Computed values

* orthorhombic CaSnN2 (space group Pna2_1): r²SCAN+rVV10 density 4.75 g/cc, energy relative to the most stable decomposition products 58 meV per atom, cohesion energy 4.44 eV per atom
* tetragonal TmHfN2 (space group I4_1/amd): DFT-r2SCAN density 12.53 g/cc, energy relative to the most stable decomposition products 38 meV per atom, DOS(EF) 0.22 per eV per atom
* rhombohedral NiPt2Ag (space group R-3m): DFT-r2SCAN density 15.62 g/cc, cohesion energy 4.81 eV per atom, DOS(EF) 0.57 per eV per atom
* Ca3MnN3 (space group R-3): DFT-r2SCAN density 3.29 g/cc, energy relative to the most stable decomposition products 30 meV per atom, cohesion energy 4.42 eV per atom, DOS(EF) 0.03 per eV per atom
* monoclinic KBa2LaPd4 (space group P2_1/m): DFT-r2SCAN density 6.21 g/cc, energy relative to the most stable decomposition products 118 meV per atom, cohesion energy 3.66 eV per atom, DOS(EF) 0.09 per eV per atom
* orthorhombic Fe2MnSn (space group Cmcm): DFT-r2SCAN density 8.08 g/cc, energy relative to the most stable decomposition products 72 meV per atom, cohesion energy 3.90 eV per atom, DOS(EF) 0.78 per eV per atom
* tetragonal KNaO (space group P4/nmm): DFT-r2SCAN density 2.67 g/cc, energy relative to the most stable decomposition products 2 meV per atom, cohesion energy 2.85 eV per atom
* hexagonal Nb2Fe3Co9P7 (space group P-6): DFT-r2SCAN density 7.76 g/cc, energy relative to the most stable decomposition products -31 meV per atom, cohesion energy 5.04 eV per atom, DOS(EF) 0.38 per eV per atom